Calculated properties

| crystal | symmetry | case | functional | remark | result |
|---|---|---|---|---|---|
| NdSF | P4/nmm | Gd on Nd's site | r2SCAN with HSE06 band edges | Its formation energy is below zero at every Fermi level, so either the crystal takes up this defect in bulk, or a competing phase that would limit it isn't listed, or that is only the error of Gd's chemical potential; 4f levels left out | (+/0) CTL above the VBM 0.06 eV; (+/0) CTL below the CBM 2.09 eV |
| Y8Si11 | Imm2, No. 44 | P at infinite dilution | DFT-r2SCAN | it replaces Si | enthalpy of dissolution per solute atom at saturation 1.23 eV; volume change 2.4 Å³ per solute atom |
| Fe0.25Zr0.75Pt3 | Pm-3m, No. 221 | random solid solution | DFT-r2SCAN | - | average Fe–Pt bond length 2.80 angstrom; average Zr–Pt bond length 2.83 angstrom |
| Ag2GaAlS4 | I-4 | Ag vacancy, site 2c at 0 0.5 0.25 | r2SCAN with HSE06 band edges | further charges may be stable | (0/−) CTL above the VBM 0.32 eV; (0/−) CTL below the CBM 2.39 eV |